We ran r2SCAN+rVV10 on a free-standing Hf0.5Zr0.5O2 slab (parent phase: tetragonal P42/nmc, orientation: (101), cation layers: 6) (indexed on a 3.6 × 3.6 × 5.2 Å cell, Hf and Zr in alternate planes, bare, doped with 1 Ta for Hf and 1 N for O per 45 Å² cell, dopants in the second cation layer) (remark: not checked against measurements; the doped film is only metastable) and found that its closest Ta···N contact distance is 2.02 Å and its mean bond-vector change far from the dopant atoms is 0.10 Å.